CrZnSF5 (No. 1) by r2SCAN+U => second-order elastic constant C11 38.3 GPa, second-order elastic constant C12 16.7 GPa, second-order elastic constant C13 4.0 GPa, second-order elastic constant C22 70.4 GPa, second-order elastic constant C23 21.3 GPa, second-order elastic constant C33 79.4 GPa